Simulation summary

| formula | space group | functional | result |
|---|---|---|---|
| Ni5AlTe2 | I4/mmm | r2SCAN+rVV10 | DOS(E<sub>F</sub>) 0.36 per eV per atom |
| sodium plutonium beryllium hydride NaPuBe<sub>2</sub>H<sub>8</sub> | P-3 | r2SCAN meta-GGA | Re ε<sub>r</sub> at 633 nm wavelength 3.8; imaginary part of the dielectric constant at a wavelength of 633 nm 0.64 |
| barium palladium zirconium telluride BaPdZrTe<sub>3</sub> | P2<sub>1</sub>/m | r2SCAN+rVV10 | bulk modulus B<sub>0</sub> 49 GPa |
| barium gold bismuth arsenide Ba<sub>2</sub>Au<sub>2</sub>BiAs | P-6m2 | r2SCAN+rVV10 | shortest Au–As bond length 2.74 Å; shortest Au–Bi bond length 2.74 Å; shortest Ba–Au bond length 3.49 Å |
| AsHSe<sub>2</sub> | P-1 | HSE06 hybrid DFT | calculated minimum direct band gap 0.48 eV; calculated band gap in the presence of spin-orbit coupling 0.35 eV |
| bismuth indium ruthenium oxide BiIn<sub>2</sub>RuO<sub>8</sub> | Cmmm | r2SCAN meta-GGA | Bi 6s electron count per atom (filled states) 1.2; centre of gravity of the occupied Bi 6s states with respect to the top of the valence band -9.25 eV; Bi 6p electron count per atom (filled states) 1.1; centre of gravity of the occupied Bi 6p states with respect to the top of the valence band -4.64 eV; In 5s electron count per atom (filled states) 0.5; centre of gravity of the occupied In 5s states with respect to the top of the valence band -5.68 eV |
| Sr4Ge2Bi5 | P2/m | r2SCAN+rVV10 | perceptual lightness L* 77; a* (CIELAB colour) -4; colour coordinate b* 3; CIELAB chroma 5 |
| Zr-Ti compound Zr<sub>13</sub>Ti<sub>2</sub> | P-1 | r2SCAN meta-GGA | ρ × λ (worst axis) 20.1 ×10⁻¹⁶ Ω m² |
| barium iridium antimonide Ba<sub>5</sub>IrSb<sub>2</sub> | Pnma | r2SCAN+rVV10 | Sb-site V<sub>zz</sub> 5.64 ×10²¹ V/m²; η of the EFG at Sb 0.32; Sb quadrupolar coupling constant C<sub>Q</sub> (absolute value) 74.0 MHz; Sb NQR frequency ν<sub>NQR</sub> (highest line) 21.8 MHz |
| FeSnF4 | P21/c | r2SCAN+U | energy above the ground-state hull 102 meV atom⁻¹; density ρ 4.94 g/cm3; heat of formation with spin-orbit effects included -2.369 eV per atom |
| silver bismuth selenide Ag<sub>5</sub>BiSe<sub>5</sub> | C2/m | r2SCAN meta-GGA | N_4d(E<sub>F</sub>) of Ag in states/(eV·Ag atom) 0.17; N_6s(E<sub>F</sub>) of Bi in states/(eV·Bi atom) 0.076; N_6p(E<sub>F</sub>) of Bi in states/(eV·Bi atom) 0.081; N_4p(E<sub>F</sub>) of Se in states/(eV·Se atom) 0.56 |
| La4NiPt3 | Pmm2 | r2SCAN meta-GGA | Ni-site V<sub>zz</sub> 2.35 ×10²¹ V/m²; η of the EFG at Ni 0.67; Ni quadrupolar coupling constant C<sub>Q</sub> (absolute value) 9.20 MHz; Ni NQR frequency ν<sub>NQR</sub> (highest line) 4.94 MHz |